When Hf(NH3)F4(a) → Hf(NH2)F4(a) + H(a) on HfN(100)-Hf/N is calculated with rev-vdW-DF2, the d(N–H) at the transition state for the bond being cleaved is 1.34 Å, the ν_imag of the transition state (magnitude, slab frozen) is 1310 1/cm, the net QTAIM charge on the adsorbate in the transition state is -0.85 e and the zero-point energy correction to the forward activation energy is -0.17 eV.